First-principles data

crystal & case & theory & remark & result \\
\hline
gaseous PdCl(cod) & name: chloro(1,5-cyclooctadiene)palladium & ωB97M-V//ωB97X-D3(BJ) & not checked against measurements & IE_ad 7.16 eV \\
gaseous CoCp(CO)(SMe2) & name: carbonyl(cyclopentadienyl)(dimethyl sulfide)cobalt & B2GP-PLYP-D3(BJ)//ωB97X-D3(BJ) & not checked against measurements; the double hybrid and the other functionals disagree; a ground state's spin is unsure & IE_ad 6.86 eV; AEA to a weakly bound anionic complex of fragments -0.94 eV \\